Compound & Case & Method & Remark & d$_{min}$(N–Ti) [Å] & Distance from N to its farthest bonded Ti neighbor [Å] & Bond length between surface N and adsorbate Zr [Å] \\
\hline
clean (100) surface of TiN & surface N atom (bonded to 5 Ti, and to Zr of the adsorbate; 0.1 Å above the adsorbate-free surface's top heavy atom) beside the adsorbed product of the step ZrCp(NMe2)3 → Zr(C5H5)(NMe2)2* + NMe2*, coverage 0.86 per nm² & r2SCAN+rVV10 & the program warned about the relaxation's electronic state; the product may have lower forms & 2.09 & 2.19 & 2.17 \\